Compound; Space group; Case; Functional; Remark; me* [m₀]
CaGa2SiN4; I-42m; -; TASK; -; 0.26
Bi2In2Te5S; Pm; -; r2SCAN+D3(BJ); doubtful; 0.28
MgY2GeO6; R-3; -; r2SCAN+rVV10; -; 2.41
Pb4TeSO10; Cm; -; AM05; -; 0.54
CoCaLiH6; F-43m; -; PBEsol; -; 0.65
TiSi2C3; Imm2; -; mTASK; -; 0.35
CuAgZn4Al2Se8; Cm; -; r2SCAN; -; 0.14
Ga2TeSe; P63mc; sheet, 3 layers; HLE16; -; 0.22